Computed values

[ωB97M-V//ωB97X-D3(BJ)] gaseous BH2(CO), name: carbonyldihydridoboron: B 2p AO contribution to the excess-electron MO (optimized anion) = 49 %, C 2p AO contribution to the excess-electron MO (optimized anion) = 26 %, O 2p AO contribution to the excess-electron MO (optimized anion) = 22 %, r_rms of the extra electron's orbital in the relaxed anion = 1.7 Å
[ωB97M-V//ωB97X-D3(BJ)] gaseous BMe2Cl, name: chlorodimethylborane (remark: the ion is at best metastable): B 2p AO contribution to the excess-electron MO (optimized anion) = 48 %, H 1s AO contribution to the excess-electron MO (optimized anion) = 13 %, B 2s AO contribution to the excess-electron MO (optimized anion) = 8 %, Cl 3p AO contribution to the excess-electron MO (optimized anion) = 6 %, added-electron orbital character not attributable to occupied free-atom shells (geometry-optimized anion) = 22 %, r_rms of the extra electron's orbital in the relaxed anion = 2.5 Å
[ωB97M-V//ωB97X-D3(BJ)] gaseous BClI2, name: chlorodiiodoborane: B 2p AO contribution to the excess-electron MO (optimized anion) = 39 %, I 5p AO contribution to the excess-electron MO (optimized anion) = 23 %, B 2s AO contribution to the excess-electron MO (optimized anion) = 16 %, Cl 3p AO contribution to the excess-electron MO (optimized anion) = 9 %, added-electron orbital character not attributable to occupied free-atom shells (geometry-optimized anion) = 13 %, r_rms of the extra electron's orbital in the relaxed anion = 2.1 Å
[ωB97M-V//ωB97X-D3(BJ)] gaseous B(NH2)2, name: diamidoboron: B 2p AO contribution to the excess-electron MO (optimized anion) = 38 %, B 2s AO contribution to the excess-electron MO (optimized anion) = 28 %, H 1s AO contribution to the excess-electron MO (optimized anion) = 13 %, added-electron orbital character not attributable to occupied free-atom shells (geometry-optimized anion) = 17 %, r_rms of the extra electron's orbital in the relaxed anion = 2.1 Å
[ωB97M-V//ωB97X-D3(BJ)] gaseous BEt2, name: diethylboron: B 2p AO contribution to the excess-electron MO (optimized anion) = 47 %, B 2s AO contribution to the excess-electron MO (optimized anion) = 19 %, H 1s AO contribution to the excess-electron MO (optimized anion) = 13 %, C 2s AO contribution to the excess-electron MO (optimized anion) = 4 %, added-electron orbital character not attributable to occupied free-atom shells (geometry-optimized anion) = 15 %, r_rms of the extra electron's orbital in the relaxed anion = 2.2 Å
[ωB97M-V//ωB97X-D3(BJ)] gaseous BH(OiPr), name: hydrido(isopropoxo)boron: B 2p AO contribution to the excess-electron MO (optimized anion) = 54 %, B 2s AO contribution to the excess-electron MO (optimized anion) = 26 %, H 1s AO contribution to the excess-electron MO (optimized anion) = 5 %, O 2p AO contribution to the excess-electron MO (optimized anion) = 4 %, added-electron orbital character not attributable to occupied free-atom shells (geometry-optimized anion) = 9 %, r_rms of the extra electron's orbital in the relaxed anion = 1.9 Å
[ωB97M-V//ωB97X-D3(BJ)] gaseous BBr, name: boron monobromide: B 2p AO contribution to the excess-electron MO (optimized anion) = 88 %, Br 4p AO contribution to the excess-electron MO (optimized anion) = 8 %, r_rms of the extra electron's orbital in the relaxed anion = 2.0 Å
[ωB97M-V//ωB97X-D3(BJ)] gaseous BH(OtBu), name: (tert-butoxo)hydridoboron: B 2p AO contribution to the excess-electron MO (optimized anion) = 51 %, B 2s AO contribution to the excess-electron MO (optimized anion) = 25 %, O 2p AO contribution to the excess-electron MO (optimized anion) = 5 %, H 1s AO contribution to the excess-electron MO (optimized anion) = 5 %, added-electron orbital character not attributable to occupied free-atom shells (geometry-optimized anion) = 10 %, r_rms of the extra electron's orbital in the relaxed anion = 1.9 Å
[ωB97M-V//ωB97X-D3(BJ)] gaseous BHI, name: hydridoiodoboron: B 2p AO contribution to the excess-electron MO (optimized anion) = 45 %, B 2s AO contribution to the excess-electron MO (optimized anion) = 31 %, I 5p AO contribution to the excess-electron MO (optimized anion) = 14 %, added-electron orbital character not attributable to occupied free-atom shells (geometry-optimized anion) = 6 %, r_rms of the extra electron's orbital in the relaxed anion = 1.8 Å
[ωB97M-V//ωB97X-D3(BJ)] gaseous BBr2I, name: dibromoiodoborane: B 2p AO contribution to the excess-electron MO (optimized anion) = 39 %, Br 4p AO contribution to the excess-electron MO (optimized anion) = 20 %, B 2s AO contribution to the excess-electron MO (optimized anion) = 16 %, I 5p AO contribution to the excess-electron MO (optimized anion) = 12 %, added-electron orbital character not attributable to occupied free-atom shells (geometry-optimized anion) = 13 %, r_rms of the extra electron's orbital in the relaxed anion = 2.0 Å
[ωB97M-V//ωB97X-D3(BJ)] gaseous BCl2(SMe), name: dichloro(methanethiolato)borane: B 2p AO contribution to the excess-electron MO (optimized anion) = 52 %, Cl 3p AO contribution to the excess-electron MO (optimized anion) = 18 %, B 2s AO contribution to the excess-electron MO (optimized anion) = 10 %, C 2p AO contribution to the excess-electron MO (optimized anion) = 5 %, added-electron orbital character not attributable to occupied free-atom shells (geometry-optimized anion) = 12 %, r_rms of the extra electron's orbital in the relaxed anion = 1.9 Å
[ωB97M-V//ωB97X-D3(BJ)] gaseous BH(OEt), name: ethoxohydridoboron: B 2p AO contribution to the excess-electron MO (optimized anion) = 53 %, B 2s AO contribution to the excess-electron MO (optimized anion) = 26 %, H 1s AO contribution to the excess-electron MO (optimized anion) = 5 %, O 2p AO contribution to the excess-electron MO (optimized anion) = 4 %, added-electron orbital character not attributable to occupied free-atom shells (geometry-optimized anion) = 10 %, r_rms of the extra electron's orbital in the relaxed anion = 1.9 Å